Simulation summary

DFT-PBE predicts that an antimony-on-tin substitution (site 1 of 2) in Ge1 O8 Sn3 (space group C2/m, No. 12) (1 out of 12) (remark: doubtful: it includes the strain energy of another functional's geometry) has an energy of substitution of 1.41 eV.

rSCAN predicts that an indium-on-silicon substitution in C2 Si1 Ta1 (space group P6₃mc, No. 186) (1 out of 8) (remark: doubtful: it includes the strain energy of another functional's geometry) has an energy of substitution of 1.54 eV.